{"formula": "Ag2CdSiSe2Te2", "sg": "Fmm2", "xc": "GGA-PBEsol", "lattice constant a [Å]": 8.436, "lattice constant b [Å]": 8.682, "lattice constant c [Å]": 12.09, "density [g/cm³]": 5.772, "mean distance to the nearest neighbour [Å]": 2.489}
{"formula": "CsAuAlF6", "sg": "C2", "xc": "r2SCAN+rVV10", "formation energy [eV per atom]": -2.7}
{"formula": "La6Zn4AlGa", "sg": "No. 139", "xc": "r2SCAN+SOC", "density of states within about 0.4 eV of the Fermi level [states/eV per atom]": 0.870}
{"formula": "VRu2Zn", "sg": "No. 123", "xc": "HSE", "remark": "doubtful: it includes the strain energy of another functional's geometry", "formation energy [eV per atom]": -0.4}
{"formula": "Cd5HgSe4Te2", "sg": "No. 156", "case": "+3% axial strain in the [11-20] direction", "xc": "Stillinger-Weber (force field)", "lowest optical phonon at the zone centre (negative if imaginary) [cm⁻¹]": 26.66}
{"formula": "MoNiCu2", "sg": "P4mm", "xc": "DFT-LDA", "elastic constant C13 [GPa]": 198.6, "elastic constant C33 [GPa]": 300.1, "elastic constant C44 [GPa]": 149.4, "Poisson's ratio (Hill average)": 0.323, "longitudinal speed of sound in a polycrystal [km/s]": 6.004, "transverse speed of sound in a polycrystal [km/s]": 3.068}
{"formula": "RhPt2Zn", "sg": "No. 65", "case": "(001) biaxial strain, ε = -4.5%", "xc": "HSEsol", "remark": "doubtful", "density of states within about 0.2 eV of the Fermi level [states/eV per atom]": 0.543}
{"formula": "Hf3Mg2", "sg": "No. 166", "xc": "PBEsol+SOC", "calculated band gap [eV]": 0.0}
{"formula": "MnPdNi10", "sg": "No. 12", "xc": "MACE-MPA-0 (machine-learned potential)", "lowest optical phonon at the zone centre (negative if imaginary) [cm⁻¹]": 109.0}
{"formula": "Li2MgCdN2", "sg": "No. 160", "xc": "PET-OMat-S (machine-learned potential)", "shear modulus (Hill average) [GPa]": 52.75, "Young's modulus (Hill average) [GPa]": 133.1, "elastic constant C11 [GPa]": 157.7, "elastic constant C12 [GPa]": 42.58, "elastic constant C13 [GPa]": 76.44, "elastic constant C33 [GPa]": 133.3}
{"formula": "HgZn4S5", "sg": "No. 82", "case": "(001) biaxial strain, ε = -0.8%", "xc": "r2SCAN+SOC", "energy relative to the unstrained cell [meV/atom]": 0.698, "mean in-plane stress, positive in tension [GPa]": -0.682}
{"formula": "InGaSb2", "sg": "No. 8", "xc": "r²SCAN", "remark": "without LO-TO splitting", "highest zone-center phonon frequency [cm⁻¹]": 209}
{"formula": "ZrPt2Ni", "sg": "No. 123", "xc": "SevenNet-l3i5 (machine-learned potential)", "formation energy [eV per atom]": -0.8}
{"formula": "NbV2MoB4", "sg": "No. 38", "xc": "GGA-PBEsol", "elastic Debye temperature [K]": 861.2}
{"formula": "Li4SrAs2", "sg": "No. 166", "case": "at the lattice parameters of Li4SrP2", "xc": "HSE", "calculated smallest direct gap [eV]": 2.213}
{"formula": "SnGe3Si6", "sg": "No. 160", "case": "(0001) biaxial strain, ε = -1.2%", "xc": "r2SCAN+SOC", "remark": "doubtful: the gap is so narrow that the bands may be crossed or inverted", "calculated band gap [eV]": 0.1}
{"formula": "NbVMo2", "sg": "No. 216", "xc": "HSE", "bulk modulus [GPa]": 243}
{"formula": "HfTi2GeC4", "sg": "P3m1", "case": "on the lattice of HfTi2SiC4", "xc": "LDA+SOC", "calculated band gap [eV]": 0.6}
{"formula": "MgCu2-type YNi2", "xc": "GGA-PBEsol", "remark": "without LO-TO splitting", "highest zone-center phonon frequency [cm⁻¹]": 265}
{"formula": "In3AlAs2Bi2", "sg": "No. 156", "case": "at the lattice parameters of In3AlAs2Sb2", "xc": "PET-OMat-S (machine-learned potential)", "lowest optical phonon at the zone centre (negative if imaginary) [cm⁻¹]": 14.22}
{"formula": "1T-TiS2", "case": "+2.25% shear, axes [11-20] and [1-100]", "xc": "SCAN+rVV10", "energy relative to the unstrained cell [meV/atom]": 2.164, "shear stress [GPa]": 1.571}
{"formula": "Hf2TiInC", "sg": "No. 123", "xc": "GGA-PBEsol", "remark": "without LO-TO splitting", "highest zone-center phonon frequency [cm⁻¹]": 628}
{"formula": "RbLi2YCl6", "sg": "No. 148", "case": "pressurized to 4 GPa", "xc": "SG4", "volume [Å³ per atom]": 24}
{"formula": "Mg2Al2Se3Te2", "sg": "No. 164", "xc": "HSE06+D3", "calculated band gap [eV]": 2.6}
{"formula": "In6WO12", "sg": "No. 148", "case": "-1.2% axial strain in the [0001] direction", "xc": "GGA-PBEsol", "remark": "without LO-TO splitting", "highest zone-center phonon frequency [cm⁻¹]": 809}
{"formula": "YPdAu4", "sg": "F-43m", "xc": "r2SCAN+SOC", "density of states within about 0.2 eV of the Fermi level [states/eV per atom]": 0.526}
{"formula": "beta-TiBr3", "xc": "optB86b-vdW", "largest spin moment on one atom [μB]": 0.189}
{"formula": "CuGePTe", "sg": "No. 160", "xc": "HSE", "lowest optical phonon at the zone centre (negative if imaginary) [cm⁻¹]": 52.52}
{"formula": "SrAg2Se2", "sg": "No. 164", "xc": "vdW-DF2", "volume [Å³ per atom]": 28}
{"formula": "Hf4AsC2S", "sg": "No. 187", "xc": "MACE-MPA-0 (machine-learned potential)", "elastic constant C44 [GPa]": 113.1, "Poisson's ratio (Hill average)": 0.254, "longitudinal speed of sound in a polycrystal [km/s]": 5.188, "transverse speed of sound in a polycrystal [km/s]": 2.981, "elastic Debye temperature [K]": 396.4}
{"formula": "AgYPd2", "sg": "No. 123", "xc": "HSEsol", "density of states within about 0.2 eV of the Fermi level [states/eV per atom]": 0.246, "mean Fermi velocity [10⁵ m/s]": 6.437}
{"formula": "Au4S4IBr3", "sg": "P1", "xc": "optB86b-vdW", "remark": "doubtful: it includes the strain energy of another functional's geometry", "energy of mixing from AuSBr and AuSI in the P-1 structure [meV/atom]": -0.024}